Calculated properties

compound	case	method	remark	result
HfCl₄ + HBr → HfBrCl₃ + HCl (gas-phase protonolysis)	-	transition-state theory with Eckart tunneling on PBE0-D3(BJ)//ωB97X-D3(BJ)	the same calculation in ωB97M-V missed its lab check on rates	log10 k_HPL at 100 °C (k in cm³/molecule/s) -14.9; log10 k_HPL at 200 °C (k in cm³/molecule/s) -14.4; log10 k_HPL at 300 °C (k in cm³/molecule/s) -14.0; log10 k_HPL at 400 °C (k in cm³/molecule/s) -13.8
oxidative addition reaction CuI + CH₄ → CuH(CH₃)I in the gas phase	-	transition-state theory with Eckart tunneling on r2SCAN-D4//ωB97X-D3(BJ)	the same calculation in ωB97M-V missed its lab check on rates; needs a change of spin, so may be far slower; may be far slower at low pressure; a path in another spin may be far faster	log10 k (k in cm³ molecule⁻¹ s⁻¹, 100 °C, triplet path, high-pressure limit) -48.8; log10 k (k in cm³ molecule⁻¹ s⁻¹, 200 °C, triplet path, high-pressure limit) -40.7; log10 k (k in cm³ molecule⁻¹ s⁻¹, 300 °C, triplet path, high-pressure limit) -35.4; log10 k (k in cm³ molecule⁻¹ s⁻¹, 400 °C, triplet path, high-pressure limit) -31.5
gas-phase abstraction MoH2(EtCp)2 + H → MoH2(cyclo[C(CHCH3)CHCHCHCH])(EtCp) + H2	-	transition-state theory with Eckart tunneling on r2SCAN-D4//ωB97X-D3(BJ)	not checked against measurements	log10 k_HPL at 100 °C (k in cm³/molecule/s) -10.6; log10 k_HPL at 200 °C (k in cm³/molecule/s) -10.6; log10 k_HPL at 300 °C (k in cm³/molecule/s) -10.6; log10 k_HPL at 400 °C (k in cm³/molecule/s) -10.5
gas-phase abstraction Cu(acac)2 + O → Cu(CH₃C(O)CHC(CH₂)O)(acac) + OH	acac: acetylacetonate	transition-state theory with Eckart tunneling on ωB97M-V//ωB97X-D3(BJ)	not checked against measurements	log10 k at 100 °C (quartet path, high-pressure limit, k in cm³ molecule⁻¹ s⁻¹) -14.2; log10 k at 200 °C (quartet path, high-pressure limit, k in cm³ molecule⁻¹ s⁻¹) -13.7; log10 k at 300 °C (quartet path, high-pressure limit, k in cm³ molecule⁻¹ s⁻¹) -13.4; log10 k at 400 °C (quartet path, high-pressure limit, k in cm³ molecule⁻¹ s⁻¹) -13.1